Calculated properties

Crystal & Space group & System & Method & Remark & Result & observed \\
\hline
Janus SnSSe & P3m1 & - & vdW-DF-cx & - & bulk modulus 35 GPa & - \\
GaIn$_3$Te$_4$ & - & sheet, +3% equibiaxial in-plane strain & PBE+D3(BJ) & - & calculated band gap 0.82 eV & - \\
monoclinic Mg$_2$GeSiN$_4$ & Pc & - & MACE-MPA-0 (machine-learned potential) & - & shear modulus (Hill average) 92.41 GPa; Young's modulus (Hill average) 231.5 GPa; Poisson's ratio (Hill average) 0.252; longitudinal speed of sound in a polycrystal 8.682 km/s; transverse speed of sound in a polycrystal 4.996 km/s; elastic Debye temperature 731.5 K & - \\
monoclinic In$_2$P$_3$ & C2/m & - & GGA-PBE & - & energy of formation 0.08 eV per atom & - \\
villiaumite (sodium fluoride) & - & - & r²SCAN & - & lattice constant a 4.582 Å; density 2.899 g/cm³; mean distance to the nearest neighbour 2.291 Å & a = 4.62 Å (298 K, x-ray diffraction), density = 2.79 g/cm³ (cubic, single crystal, 298 K) \\
monoclinic GeSi$_2$ & Cm & uniaxial strain ∥ [010]: +0.8% & GFN1-xTB (tight binding) & - & volume 24.5 Å³ per atom & - \\
WAg & Cmmm & - & TPSS & - & density of states within about 0.2 eV of the Fermi level 0.696 states/eV per atom; mean Fermi velocity 5.602 10⁵ m/s & - \\
Nb3TaSi8 & C222 & - & GGA-PBE & - & volume 14.8 Å³ per atom & - \\
monoclinic NiPdPt$_2$Co$_2$ & C2/m & under an applied pressure of 3 GPa & GGA-PBE & - & volume 13.2 Å³ per atom & - \\
hexagonal WPCl & P$\bar{6}$m2 & under an applied pressure of 1 GPa & LDA & - & density of states within about 0.2 eV of the Fermi level 0.630 states/eV per atom & - \\
CaNb2O6 & P42/mnm & -3.6% biaxial strain in the (001) plane & r²SCAN & doubtful & energy relative to the unstrained cell 35.39 meV/atom & - \\
ScAl3O6 & R3 & -1% biaxial strain in the (0001) plane & LDA & - & mean electron mass 2.34 electron masses & - \\